Computed values

Formula & Space group & System & Method & Remark & Result & measured \\
\hline
AgCuSn2 & Pmm2 & - & DFT-PBEsol & - & heat of formation 0.13 eV atom⁻¹ & - \\
TiAu$_2$Al & Fm-3m, #225 & - & DFT-PBEsol & - & density of electronic states g(E) within roughly 0.2 eV on either side of the Fermi level 0.567 states/eV per atom; Fermi-surface average of v$_F$ 4.320 10⁵ m/s; VRH shear modulus G 30.07 GPa; Young's modulus E in the Hill approximation 84.81 GPa; elastic tensor component C$_{11}$ 167.3 GPa; elastic tensor component C$_{12}$ 152.6 GPa & - \\
rock-salt calcium telluride & Fm-3m, #225 & - & DFT-PBEsol & without LO-TO splitting & ω$_{max}$(Γ) 162 cm⁻¹ & - \\
barium & Im-3m, #229 & +2.4% strain applied along the [111] axis & DFT-PBEsol & - & a-axis lattice constant 4.916 angstrom; theoretical density 3.841 g/cc; mean nearest-neighbor separation 4.233 angstrom; minimum first-shell distance around Ba 4.233 angstrom; d$_{max}$ from Ba to its first coordination shell 4.329 angstrom; mean ε$_{trans}$ -0.166 % & unstrained Ba (Im-3m): density 3.62 g/cm³ (298 K); unstrained Ba (bcc, Im-3m): a = 5.015 Å \\